First-principles data

Calculations on carbon substituting for oxygen near the interface of amorphous SiO₂ on amorphous InGaZnO₄ (1.2 Å from interface 1 on the amorphous SiO₂ side) with HISS (remark: one site in one model; one charge is only metastable; the same calculation in HSE06 missed its lab check) yield a defect level (-1/-2) above EV of a-InGaZnO₄ of 4.71 eV.